Calculated properties

| Compound | Symmetry | Theory | Calculated maximum gap around the Fermi energy [eV] | Calculated HOMO-LUMO energy gap ΔEHL [eV] |
|---|---|---|---|---|
| tetragonal KNbO3 | - | hybrid DFT (HSE06) | 2.895 | 2.895 |
| MgSn2ZnO4 | Pm | RS-DDH | 2.500 | 2.500 |